Calculated properties

AlBN2 (P3m1), (11-20) facet, 4.3 Å thick film; PW91; valence band maximum below the vacuum level 4.96 eV
CaSb2 (Cmcm), (1 0 0) facet, 4.6 Å thick film; r²SCAN; valence band maximum below the vacuum level 3.88 eV
matlockite-type SrFBr (P4/nmm), (1 0 0) facet, 6.3 Å thick film; r²SCAN; valence band maximum below the vacuum level 5.67 eV
BN, C at the N position (CN) in a sheet, 11.1% C doping; PBE; valence band maximum below the vacuum level 5.38 eV
Al2CO (P-6m2), (11-20) surface, 5.2 Å film; r²SCAN; valence band maximum below the vacuum level 4.98 eV
geikielite (MgTiO3) (R-3), (0001) surface, 9.2 Å film; PBE; valence band maximum below the vacuum level 5.92 eV
ferroelectric NaNO2, (1 1 0) facet, 11.9 Å thick film; PBEsol; valence band maximum below the vacuum level 5.65 eV
4H-SnSe2, two-dimensional crystal, thickness 1 layer; PBE+D3(BJ); valence band maximum below the vacuum level 5.96 eV